First-principles data

| Compound | Symmetry | System | Method | Remark | Result |
|---|---|---|---|---|---|
| non-crystalline In–Ga–Zn oxide with [In]:[Ga]:[Zn] = 4:1:1 | - | Zn atom (bonded to 4 O; 3.74 Å from the defect) at an O vacancy (charge 0; the missing O was bonded to 1 In, 1 Ga and 2 Zn; nearest metals Ga at 1.6 Å, In at 1.7 Å, Zn at 2.4 Å, Zn at 2.5 Å and Zn at 3.5 Å) | LAK on r2SCAN geometries | such values missed their lab check; a learned potential made the glass | ⁶⁷Zn C_Q 29.0 MHz |
| c-silicon | - | pair made of a substitutional arsenic atom and a substitutional tellurium atom (AsSi–TeSi), charge +1, atom: As with 3 Si at 2.35 to 2.36 Å, part of the defect | r2SCAN ΔSCF | such values missed their lab check; one k-point can split like atoms by about 0.3 eV | ΔE$_B$(As 3d) relative to As_Si (q = +1) -1.20 eV; initial-state term of ΔE$_B$(As 3d) (reference: As on the Si site, defect charge +1) -1.02 eV; final-state contribution to the As 3d core-level shift relative to As on the Si site in charge state +1 -0.18 eV |
| zinc-blende SiGe | - | cobalt on the silicon site (CoSi), chemically ordered alloy, total spin moment of 2 μ_B in the -1 charge state and 3 μ_B in the -2 charge state | HISS | this method missed its lab check | (-/2-) thermodynamic transition level above the valence band edge 0.70 eV; (-/2-) thermodynamic transition level below the conduction band edge 0.65 eV |
| monoclinic hafnium oxide | P2$_1$/c, #14 | phosphorus on the hafnium site (PHf), charge 0, spin 1/2, about C1 symmetry, nucleus: O with 3 Hf at 2.08 to 2.14 Å, 2.8 Å from the atom with the most spin | r2SCAN on HSE06 geometries | this charge is never the stable one; in a test radical the isotropic part was over 25% off the all-electron value | isotropic ¹⁷O hyperfine constant A$_{iso}$ -28.1 MHz; electron–nuclear dipolar coupling constant T for ¹⁷O (A∥ = A$_{iso}$ + 2T) -7.03 MHz |
| Ru(0001) with a quarter monolayer of atomic oxygen adsorbed at hcp hollows in a (2×2) arrangement | - | surface Ru atom (bonded to H and 9 Ru, and to Al of the adsorbate; 1.2 Å below the adsorbate-free surface's top heavy atom) beside reacted AlHMe2 (split into CH4Al (on O and Ru) and CH3 (on Ru)), θ = 0.99 nm⁻² | r2SCAN+rVV10 | other products may be lower | r(Ru-H) 1.66 Å; minimum Ru–Ru bond length 2.62 Å; longest Ru–Ru bond length 2.73 Å; bond length between surface Ru and adsorbate Al 2.49 Å |
| unsupported 8-cation-layer (101) slab cleaved from ferroelectric o-Hf$_{0.5}$Zr$_{0.5}$O$_2$ (Pca21) | - | P$_s$ along c, interleaved Hf and Zr atomic layers, each surface carrying 3 H$_2$O and the positive one donating 1 H⁺ to the negative one, counts per 37 Å² cell | r2SCAN+rVV10 | not checked against measurements | cation layer 7–8 spacing change vs. bulk (layer 1 at the positive polar face) -3.9 % |
| Te-substituted Hf$_{0.5}$Zr$_{0.5}$O$_2$ with the tetragonal P42/nmc structure and an Te cation fraction of 3.12% | - | σ = 0, single SQS configuration, Zr$_{16}$Hf$_{15}$TeO$_{64}$ | r2SCAN+rVV10 | - | O effective coordination number 3.3; d$_{mean}$(O), bond length 2.142 Å |
| non-crystalline In–Ga–Zn oxide with [In]:[Ga]:[Zn] = 1:3:2 | - | O atom (bonded to 2 In and 1 Ga at 1.86 to 2.20 Å), undefected host, quenched structure no. 5 | r2SCAN with semicore states | such values missed their lab check; a learned potential made the glass | ¹⁷O quadrupole coupling C_Q (eQV_zz/h) -4.05 MHz |